{"compound": "amorphous HfO2 with 6.7 OH groups/nm²", "system": "C atom (in C4H13HfN2O; bonded to 3 H and N; one of 4 alike) of the adsorbed product of the step O-Hf(NMe2)3* + H2O → O-Hf(NMe2)2(OH)* + HNMe2 (earlier: Hf(NMe2)4 binds at O-H and loses NMe2 as HNMe2), surface coverage 0.84 nm⁻²", "method": "HSE06 ΔSCF on r²SCAN+rVV10 geometries", "remark": "not checked against measurements; one small patch, and a learned potential made the glass; the product may have lower forms", "core-level C 1s binding-energy shift relative to C bonded to 3 H and N in gaseous Hf(NMe2)4, a mean over 8 such atoms [eV]": -0.89}
{"compound": "gas-phase dissociative electron attachment e⁻ + SeCl(NEt2) → Se(NEt2) + Cl⁻", "method": "PBE0-D3(BJ)//ωB97X-D3(BJ)", "remark": "not checked against measurements", "thermochemical threshold at 0 K [eV]": -0.95}
{"compound": "aqueous cleavage of the Si-O bond of Si(OH)3-OGe(OH)3 (a cluster model of SiGe's oxide) by HF with HCl", "system": "reactants plus 3 explicit H2O, preformed etchant complex conc. 1 M, associative mechanism", "method": "ωB97M-V/SMD//B3LYP-D4", "remark": "this method missed its lab check", "product complex (PC) electronic energy relative to infinitely separated reactants [kJ mol⁻¹]": -88.6}
{"compound": "amorphous indium gallium zinc oxide with an atomic ratio of In:Ga:Zn = 2:1:3", "system": "O atom (bonded to 1 In and 3 Zn; 2.64 Å from the defect) at an O vacancy (charge +2; the missing O was bonded to 1 In, 1 Ga and 2 Zn; nearest metals Zn at 2.2 Å, Ga at 2.3 Å, Zn at 2.4 Å, In at 2.6 Å and Zn at 3.4 Å)", "method": "HSE06 on r²SCAN geometries", "remark": "such values missed their lab check; a learned potential made the glass", "¹⁷O NMR quadrupolar coupling parameter C_Q [MHz]": 3.13}
{"compound": "amorphous indium gallium zinc oxide with an atomic ratio of In:Ga:Zn = 1:2:1", "system": "Zn atom (bonded to 4 O; 3.99 Å from the defect) at an O vacancy holding one H (charge -1; as H on metal; the missing O was bonded to 1 In, 1 Ga and 1 Zn; nearest metals Ga at 1.6 Å, Zn at 1.7 Å, In at 2.5 Å, Zn at 3.2 Å and Ga at 3.2 Å)", "method": "HSE06 on r²SCAN geometries", "remark": "such values missed their lab check; a learned potential made the glass; metals trap two of the electrons, and in HSE06 such forms are almost never as stable as charge +1", "QCC C_Q for Zn-67 [MHz]": -21.7}
{"compound": "otherwise H-covered Si(110)", "system": "reaction PH2* + H* → PH* + H2(g) (elimination from an adsorbed fragment; the group's H leaves with the other site's H) at two bonded surface atoms (Ge-PH2 and Ge-H), 1.25 nm² cell", "method": "r²SCAN+rVV10", "remark": "the path's product lies well above the lowest", "ZPE change from reactants to separated products [eV]": -0.19}
{"compound": "magnesium zinc selenide (MgZnSe2)", "space_group": "P-4m2", "system": "substitutional Cd on the Zn site, alloy with an ordered atomic arrangement", "method": "DFT-HSE06", "only stable charge state q [e]": 0.00}
{"compound": "amorphous hydrogenated silicon-rich nitride (SiN:H) with 13 atomic percent hydrogen (simulation cell Si52N56H16)", "system": "reaction Si-H + HCl → Si-Cl + H2 of one molecule with one Si-H bond, average of 3 typical bonds", "method": "r²SCAN+rVV10", "remark": "this method missed its lab check on reaction energies; the glass is a bond-switching model; many such bonds gave no path", "net reaction energy (zero at infinitely separated molecule and glass, byproduct evolved as free gas, exothermic negative) [eV]": -0.48}